Computed values

Crystal	Space group	Case	Functional	Result
Mo$_3$CrN$_4$	P$\bar{6}$m2	(0001)-plane biaxial strain: +1.6%	GGA-PBE	density of states within about 0.2 eV of the Fermi energy 0.574 states/eV per atom; total energy per atom referenced to zero strain 9.794 meV atom⁻¹; average in-plane normal stress (+ tensile, − compressive) 9.982 GPa
Mg$_2$Co$_3$Ni$_3$C$_2$	P$\bar{4}$m2	(001)-plane biaxial strain: +3%	DFT-LDA	density of states within about 0.2 eV of the Fermi energy 0.653 states/eV per atom; total energy per atom referenced to zero strain 25.24 meV atom⁻¹; average in-plane normal stress (+ tensile, − compressive) 12.34 GPa
GaInAsN	P3m1	-	RPBE	density of states within about 0.2 eV of the Fermi energy 0.279 states/eV per atom; average v$_F$ 3.734 10⁵ m/s
Fe$_2$CoPd	R3m	lattice fixed to that of Fe$_2$CoNi	RPBE	density of states within about 0.2 eV of the Fermi energy 1.093 states/eV per atom; average v$_F$ 2.342 10⁵ m/s; spin polarisation near the Fermi level -65.48 %; highest spin moment of any atom 2.717 Bohr magnetons
B2 NiAl	-	(111)-plane biaxial strain: +0.75%	GGA-PBEsol	density of states within about 0.2 eV of the Fermi energy 0.417 states/eV per atom; average v$_F$ 6.994 10⁵ m/s; total energy per atom referenced to zero strain 1.469 meV atom⁻¹; average in-plane normal stress (+ tensile, − compressive) 2.598 GPa
Pd$_4$GeSi	C2/m	-	optB86b-vdW	density of states within about 0.2 eV of the Fermi energy 0.481 states/eV per atom
Nb$_2$S$_3$Se	R3m	-	r2SCAN+rVV10	density of states within about 0.2 eV of the Fermi energy 0.846 states/eV per atom
Mn$_2$Fe$_2$PdNi$_3$	Pmmm	ε_[010] = +0.75%, uniaxial	GGA-PBE	density of states within about 0.2 eV of the Fermi energy 1.065 states/eV per atom; spin polarisation near the Fermi level -53.33 %; highest spin moment of any atom 3.386 Bohr magnetons; total energy per atom referenced to zero strain 0.184 meV atom⁻¹; uniaxial stress (+ tensile, − compressive) 0.781 GPa